First-principles data

Calculations on rock salt GaN with Zn on 4.17% of the cation sites and Si on 4.17% of the cation sites (stress-free, one quasi-random Ga44Zn2Si2N48 cell) with r2SCAN+rVV10 yield an ECN(N) of 5.9 and an average length of bonds to N of 2.094 Å.

With HSE06 on r2SCAN geometries, we obtain for an O atom (neighbours Zn at 1.97 Å (which has 4 O), Zn at 1.98 Å (4 O), Zn at 2.00 Å (3 O), In at 2.14 Å (5 O); 3.66 Å from the defect) at an O vacancy (charge 0; the missing O was bonded to 1 In and 3 Zn; nearest metals Zn at 1.6 Å, Zn at 1.7 Å, In at 2.2 Å, Zn at 2.6 Å and Zn at 3.1 Å) in a-InZnO (In:Zn = 1:5) (remark: such values missed their lab check; a learned potential made the glass) a ¹⁷O NMR quadrupolar coupling parameter C_Q of -3.21 MHz and an EFG asymmetry parameter η of 0.55.

Calculations on the gas-phase ion-pair formation e⁻ + AlH3(NH3) → AlH3⁻ + NH3⁺ + e⁻ with r2SCAN-D4//ωB97X-D3(BJ) (remark: not checked against measurements) yield a reaction threshold energy from thermochemistry at 0 K of 10.56 eV.

With r2SCAN+rVV10//rev-vdW-DF2, we obtain for the reaction SiI3* → SiI2* + I* on Si-terminated NiSi2(111) (remark: the same calculation in rev-vdW-DF2 missed its lab check; an earlier saddle may be higher; no saddle was found on the path; a reactant or product has no intact minimum) a maximum energy along the proposed reaction path, relative to the adsorbed reactant of 0.29 eV.

With optB88-vdW//rev-vdW-DF2, we obtain for the reaction Al(C2H5)(MeCp)* → Al(MeCp)* + C2H5* on Al/Sc-terminated Al3Sc(111) (remark: this method puts whole depositions too far uphill) a ΔE of reaction with adsorbates at infinite separation of -0.03 eV.

Calculations on a T-phase (P42/nmc) ZrO2 (110) film with 2 layers of metal ions and vacuum on both sides (symmetry-restricted bare slab, Miller indices for a 3.6 × 3.6 × 5.2 Å cell) with HSE06 on r2SCAN+rVV10 geometries (remark: not checked against measurements; keeps its phase only while its symmetry is held; the k-mesh can miss a band edge) yield a mean electron affinity χ of the two faces, referenced to the bulk conduction band minimum of 2.53 eV.

Calculations on titanium nitride (space group Fm-3m, no. 225) ((110)[1-10] shear with a fixed superimposed hydrostatic pressure of 8 GPa, other stresses relaxed to their hydrostatic values, stress and strain in excess of the hydrostatic preload) with r2SCAN meta-GGA (remark: past the first instability in r2SCAN) yield a strain perpendicular to the slip plane at a shear strain of 14% of 2.8 %, a strain perpendicular to the slip plane at a shear strain of 17.5% of 4.5 %, a strain perpendicular to the slip plane at a shear strain of 21% of 6.4 %, a strain perpendicular to the slip plane at a shear strain of 24.5% of 8.5 % and a strain perpendicular to the slip plane at a shear strain of 28% of 10.6 %.

With r2SCAN-D4//ωB97X-D3(BJ), we obtain for the product complex for the gas-phase ligand-exchange reaction Rh(CH2CHCH2)3 + Si2H6 → RhH(CH2CHCH2)2 + CH2CHCH2SiH2SiH3 (singlet state) (remark: not checked against measurements) a relative enthalpy at 298 K (vs. separated reactants) of -21.7 kJ mol⁻¹.

With ωB97M-V//ωB97X-D3(BJ), we obtain for gaseous Me-amd (name: the neutral radical of the N,N'-dimethylacetamidinato ligand) a N 2p character of the excess-electron orbital in the relaxed anion of 88 %, a H 1s character of the excess-electron orbital in the relaxed anion of 10 % and an RMS radius of the excess-electron orbital in the relaxed anion of 1.8 Å.

With PBE0-D3(BJ)//ωB97X-D3(BJ), we obtain for the gas-phase ion-pair formation e⁻ + GaMeBr2 → GaMeBr⁺ + Br⁻ + e⁻ (remark: not checked against measurements) a reaction threshold energy from thermochemistry at 0 K of 7.36 eV.

With r2SCAN+rVV10 with HSE06 band edges, we obtain for Fe on In's site in zinc-blende InSb (space group F-43m) (remark: a further charge may be stable; this method missed its lab check) a single stable charge state of the dopant of 0.00 e.

With r2SCAN+rVV10//rev-vdW-DF2, we obtain for the dissociation of adsorbed acac into adsorbed CH3C(O)CC(CH3)O and H on Ir(111) (acac: acetylacetonate) (remark: the same calculation in rev-vdW-DF2 missed its lab check) an ETS − EIS, with the adsorbed reactant as initial state of 0.52 eV.

With HSE06 hybrid DFT, we obtain for an O vacancy holding one H (charge 0; as H on metal; the missing O was bonded to 2 In and 1 Ga; nearest metals Ga at 2.1 Å, Ga at 2.3 Å, In at 2.5 Å, In at 2.7 Å and In at 3.4 Å) in non-crystalline InGaZnO4 (remark: not checked against measurements; a learned potential made the glass; it may ionize in a larger cell) an energy above the average of the two neighbouring charge states (positive values indicate a form that is never stable) of 0.75 eV.

With r2SCAN on HSE06 geometries, we obtain for the Ti_{Ga} defect in wurtzite gallium nitride (charge 0, spin 1/2, about Cs symmetry, nucleus: Ga with 4 N at 1.94 to 1.96 Å, 3.16 Å from the atom with the most spin, mean of 2 alike) a ⁶⁹Ga nuclear quadrupole coupling eQV_zz/h of -2.99 MHz and a Voronoi spin population of the atom of 0.006 electrons.

With HSE06 hybrid DFT, we obtain for the Y_{Hf} defect in ferroelectric orthorhombic hafnium oxide (M_tot = 1 μ_B at q = 0, M_tot = 0 μ_B at q = -1) (remark: the same atoms are lower as another defect; such barriers missed their lab check, and real ones can be far lower) a classical barrier to electron trapping by the defect in charge state 0, from configuration-coordinate curves of 2.14 eV.

Calculations on one W atom replacing one Si atom 2.5 Å under the Si-terminated (112) face of MoSi2 in its tetragonal form with rev-vdW-DF2 (remark: this method missed its lab check on pure metals) yield a W-for-Si substitution energy vs. solid tungsten and silicon of 2.08 eV and an E_segr from a like site at 4.4 Å depth to this site (negative if exothermic) of -0.39 eV.

With rev-vdW-DF2//r2SCAN+rVV10, we obtain for the reaction O-H* + Hf(NMe2)4 → O-Hf(NMe2)3* + HNMe2 (Hf(NMe2)4 = tetrakis(dimethylamido)hafnium) at a full inhibitor layer of trimethoxy(phenyl)silane (bound by SiPh(OMe)3 + H* → SiC8H11O2* + CH4O; 2.1 per nm²) on amorphous SiO2 with 4.1 OH per nm² (1.45 nm² cell) (remark: not checked against measurements; one patch of a glass that a learned potential made; the slab has a lower form) an adsorbed-product state energy with respect to the isolated reactants of -0.86 eV and a ΔEr for non-interacting reactants going to non-interacting products of -0.86 eV.

With HSE06 ΔSCF on r2SCAN geometries, we obtain for an O atom (neighbours Ga at 1.95 Å (which has 5 O), In at 2.08 Å (5 O), In at 2.27 Å (6 O), In at 2.39 Å (6 O)) in a-InGaO (In:Ga = 1:1) (quenched structure 2, no defects) (remark: not checked against measurements; a learned potential made the glass) an O 1s core-level shift (CLS) from the mean O binding energy in the pristine film of 0.47 eV.

Calculations on the gas-phase reaction Rh(acac)(cod) → Rh(cod) + acac (acac: acetylacetonate, cod: 1,5-cyclooctadiene) with optB88-vdW//PBE0-D3(BJ) (remark: not checked against measurements) yield a heat of reaction, ΔH, at 298 K of 421.0 kJ mol⁻¹.

With r2SCAN ΔSCF, we obtain for a Ga atom (neighbours O at 1.82, 1.84, 1.86 and 1.89 Å; nearest metal Ga at 2.94 Å) in amorphous In-Ga-Zn oxide (In:Ga:Zn = 4:2:3) (defect-free, quenched sample 6) (remark: not checked against measurements; a learned potential made the glass) a Ga 2p core-level shift (CLS) from the mean Ga binding energy in the pristine film of 0.12 eV.

Calculations on H at the coincidence interface of Al(111) with Al2-terminated α-Al2O3(0001) (most stable site, solute coverage 1 atom per 0.83 nm², 3:1 coincidence cell, 30° rotation, Al2O3 strained 2.8% and 2.8%) with r2SCAN meta-GGA (remark: an idealized interface, with no sites tried inside the Al2O3; the interface's composition is only metastable) yield a nearest Al neighbour distance from the H solute of 1.75 Å, a nearest O neighbour distance from the H solute of 2.37 Å and a V_Voronoi of the H solute of 11.0 Å³.

Calculations on the gas-phase ion-pair formation e⁻ + SiH2Et2 → SiHEt2⁺ + H⁻ + e⁻ with ωB97M-V//ωB97X-D3(BJ) (remark: not checked against measurements) yield a reaction threshold energy from thermochemistry at 0 K of 9.59 eV.

Calculations on the Cu_{i} defect in diamond (carbon) (q = +1, n_def = 1 × 10²⁰ cm⁻³, no scattering by free carriers) with r2SCAN + T-matrix and Boltzmann transport (remark: this method missed its lab check on dopants that give free carriers; may not be converged in the phonon mesh; rough, as a distortion around the defect is nearly unstable) yield a κ_lat at 300 K with defect-induced IFC changes alone (defect mass set to zero) of 248 W/mK.

Calculations on the C_{i} defect in Al3N4Y (space group Cm, no. 8) (chemically ordered alloy) with r2SCAN meta-GGA (remark: the spin is unsure; a lower state may be missing) yield an unpaired-electron count n_unp at a net charge of +4 of 0.0, an unpaired-electron count n_unp at a net charge of +2 of 0.0, an unpaired-electron count n_unp at a net charge of +1 of 1, an unpaired-electron count n_unp at a net charge of 0 of 2, an unpaired-electron count n_unp at a net charge of -1 of 1 and an unpaired-electron count n_unp at a net charge of -2 of 0.0.

With r2SCAN meta-GGA, we obtain for an O atom (bonded to 1 In, 1 Ga and 1 Zn; 3.21 Å from the defect) at interstitial H (charge -1; as H on metal; nearest metals In at 1.7 Å, Zn at 1.9 Å, Ga at 2.3 Å, Ga at 2.9 Å and In at 3.3 Å) in amorphous 1:3:2 indium-gallium-zinc oxide (remark: not checked against measurements; a learned potential made the glass; usually not the lowest form at this charge; without the cell's charged background, about 0.2 eV higher per unit of positive charge; with the core hole its sign may differ) an initial-state O 1s core-level binding energy shift relative to the O average in the defect-free film of -0.08 eV and an initial-state ΔBE(O 1s) vs. the same atom without the defect of 0.08 eV.

With DD-PBE0 on HSE06 geometries, we obtain for a vacancy of Al in theta-Al2O3 (space group C2/m) (charge -1, spin 1, on the Al site with 4 O at a mean 1.77 Å, about C2h symmetry, nucleus: Al with 4 O at 1.73 to 1.80 Å, 3.2 Å from the atom with the most spin, mean of 2 alike) (remark: the isotropic part lacks core polarization) an isotropic component of the aluminum-27 hyperfine interaction of -0.20 MHz and a ²⁷Al anisotropic hyperfine constant b (A∥ = a + 2b) of 0.30 MHz.

With r2SCAN meta-GGA, we obtain for interstitial O in amorphous In-Ga-Zn oxide (In:Ga:Zn = 10:1:1) (at a site where it rests at charge 0 as a peroxide ion, with O bonded to In at 2.24 Å, Ga at 2.26 Å, In at 2.27 Å, and O bonded to In at 2.14 Å, In at 2.29 Å) (remark: a learned potential made the glass; not checked against measurements, and a related check on crystals missed; a single hole may be bound too weakly; one site in one model) a U_eff of -0.45 eV.

Calculations on the sixth transition state in the aqueous cleavage of the Si-N bond of Si(NHSiH3)F2-NHSiH3 (a cluster model of silicon nitride) by HF with H3O⁺ (3 further explicit waters, etchant at 1 mol/L, its parts already together, associative path; at this point: Si-N breaks) with B3LYP-D4/C-PCM yield a silicon–nitrogen separation along the bond to the leaving group of 3.039 Å and an unsigned wavenumber of the imaginary mode of 103 cm⁻¹.

Calculations on gaseous TiCpBr (name: bromo(cyclopentadienyl)titanium) with CCSD(T)//ωB97X-D3(BJ) (remark: not checked against measurements) yield a vertical ionization energy of 6.90 eV, a first adiabatic ionization energy of 6.81 eV and an E(neutral) − E(anion) with both at the neutral equilibrium geometry of 0.55 eV.

Calculations on ZrO2:Mg (3.12 cat%) in the monoclinic P21/c phase with compensating V_O on 1.56% of sites (on a (001) polar-phase template at 0% epitaxial strain, in its own energetically favored orientation, one Zr31MgO63 quasirandom configuration) with DFT-LDA (remark: not checked against measurements) yield an energy above the polar Pca2_1 film of -32.7 meV per formula unit.

Calculations on cleavage of hydrogen from surface-bound CHNH2, with CHNH and H both staying adsorbed, on NbSi2(10-12) terminated by silicon with rev-vdW-DF2 (remark: this method missed its lab check; the surface itself rearranges) yield an ETS − EIS, with the adsorbed reactant as initial state of 0.99 eV.

With r2SCAN-D4//ωB97X-D3(BJ), we obtain for the gas-phase dissociative ionization e⁻ + SiH(NEt2) → SiH + NEt2⁺ (rearranged) + 2 e⁻ (remark: not checked against measurements) a reaction threshold energy from thermochemistry at 0 K of 9.06 eV.